First-principles data

harmonic transition-state theory on r2SCAN+rVV10//rev-vdW-DF2 gives CH$_2$OH(a) → CH$_2$(a) + OH(a) on the copper (111) surface (remark: the same calculation in rev-vdW-DF2 missed its lab check on barriers) a lg(k$_{fwd}$/s⁻¹) at 200 °C of 4.0, a lg(k$_{fwd}$/s⁻¹) at 300 °C of 5.6, a lg(k$_{fwd}$/s⁻¹) at 400 °C of 6.8 and a log10 of the reverse rate constant in s⁻¹ at 300 °C, per site at unit coverages of 1.2. HSE06 (relaxed in HSE06) + transition-state theory with r2SCAN prefactors gives O vacancy in amorphous In–Ga–Zn–O with a cation ratio In:Ga:Zn of 5:1:6 (162-atom supercell, sample 4) (remark: a learned potential made the glass; not checked against measurements) a log10 D$_{eff}$ [cm²/s] (T = 100 °C, E$_F$ = CBM, trapping at q = 0) of -18.9, a log10 D$_{eff}$ [cm²/s] (T = 200 °C, E$_F$ = CBM, trapping at q = 0) of -15.2, a log10 D$_{eff}$ [cm²/s] (T = 300 °C, E$_F$ = CBM, trapping at q = 0) of -12.7 and a log10 D$_{eff}$ [cm²/s] (T = 400 °C, E$_F$ = CBM, trapping at q = 0) of -11.0. PBEsol on HSE06 geometries gives Cu on Si's site in 4H-SiC (P63mc) (4H polytype, charge -1, spin 1, on the hexagonal site of Si, about C3v symmetry, nucleus: Cu with 4 C at 2.00 to 2.03 Å, part of the defect and with the most spin) (remark: not checked against measurements; not fully relaxed) an e²Qq/h for ⁶³Cu of 64.2 MHz. r2SCAN+rVV10 gives wurtzite BeO with Zn on 33.3% of the cation sites (stress-free, one quasi-random Be32Zn16O48 cell) (remark: not checked against measurements) a clamped static relative permittivity perpendicular to the c axis of 8.04, a clamped static relative permittivity along the c axis of 8.86, an electronic dielectric constant in the basal plane of 3.34 and an electronic contribution-only relative permittivity ε$_∞$,33, 3 ∥ c of 3.42. r2SCAN+rVV10//rev-vdW-DF2 predicts that *RuCl₄ → *RuCl₃ + *Cl on RuAl(100) (Al-terminated) (remark: this method puts whole depositions too far uphill; a bond is so stretched that an adsorbate may be little more than its pieces; may be bound too weakly, as this method favours another spin) has a reaction energy relative to isolated adsorbed species, without coadsorbate interactions of 0.02 eV. optB88-vdW//rev-vdW-DF2 predicts that the reaction Mo(CH3C(O)CHC(CH2)O)* → Mo* + CH3C(O)CHC(CH2)O* on Mo(111) (remark: the same calculation in rev-vdW-DF2 missed its lab check; the barrier may be far too high, as the path may not begin at the reactant's lowest pose) has an activation barrier relative to the adsorbed reactant of 0.35 eV. HSE06 band edges on the r2SCAN+rVV10 line-up gives the Pt(111)/w-Al$_{0.67}$Sc$_{0.33}$N(0001)/Pt(111) capacitor in short circuit (8 cation planes thick, ordered alloy with zigzag chains of the rarer cation, fcc Pt strained to fit the film, abrupt single-domain model, with 1/3 H added for each outermost cation at its top interface, polarized away from the top interface) (remark: this method missed its lab check) an electron barrier height for polarization directed away from the interface of 2.34 eV, an electron barrier height for polarization directed toward the interface of 2.52 eV, a Schottky barrier for holes Φ$_{Bp}$ (P away from the contact) of 1.93 eV and a Φ$_p$ (P pointing toward the interface) of 1.75 eV. RPBE on r2SCAN geometries predicts that copper diffusion by exchange with a vacancy in NiSi (Pnma, orthorhombic) (Si-site species + V_Si pair, cell setting with b < a < c) (remark: not checked against measurements) has a solute–vacancy binding enthalpy at 0 K (positive when the pair is bound) of -0.21 eV. HSE06-D3(BJ)//r2SCAN+rVV10 predicts that the reaction HfCl4 → HfCl3* + Cl* at a full inhibitor layer of acetylacetone (enol) (bound by Hacac + OH* → C5H7O2* + H2O; 2.8 per nm²) on Cu$_2$O(100) surface bearing 5.6 bridging OH groups per nm², representing the native oxide of copper (supercell area of 1.43 nm²) (remark: not checked against measurements; from a constrained structure, not a true saddle; the top may be a constrained point on the way into the layer) has an energy of the transition state with respect to the separated reactants of 0.00 eV and an E$_{TS}$(inhibited) − E$_{TS}$(uninhibited), each at its best site of 1.27 eV. LC-ωPBE-D3(BJ)/SMD//B3LYP-D4 predicts that GeH(SiH$_3$)(OH)-H + OH⁻ (aqueous Ge-H cleavage, SiGe cluster model) (3 additional explicit water molecules, 1 M etchant, associative mechanism) (remark: this method missed its lab check; rough, as its top isn't a saddle; ωB97M-V's barriers for Ge and SiGe are far above those from measured etch rates) has an overall free-energy barrier ΔG‡ (25 °C, largest climb from the reactants or any earlier minimum) of 108.8 kJ mol⁻¹ and a per-bond log10 TST rate (rate in s⁻¹) for 1 M etchant at T = 25 °C of -6.3. rev-vdW-DF2//r2SCAN+rVV10 gives the ligand transfer F* + Hacac → acac* + HF, which hands acac to a top Si atom (originally bonded to 3 O and 1 F) on am-SiO$_2$ with 4.1 F per nm² of surface (cell area 1.45 nm²) (remark: r2SCAN+rVV10 missed its lab check on barriers; a higher saddle may lie on the way; one patch of a glass that a learned potential made) an activation energy E$_a$, referenced to the adsorbed state of 1.08 eV, an E$_{TS}$ − E$_{separated}$ reactants of 0.51 eV, an E$_a$,rev (from the adsorbed products) of 0.17 eV and an effective activation energy E$_a$,eff (largest uphill climb from any state to a later one, desorption included) of 1.12 eV. B2GP-PLYP-D3(BJ)//ωB97X-D3(BJ) predicts that the gas-phase dissociative electron attachment e⁻ + MoOCl(NEtMe) → MoOCl + NEtMe⁻ (remark: not checked against measurements; a ground state's spin is unsure) has a thermodynamic threshold energy at 0 K of 2.94 eV.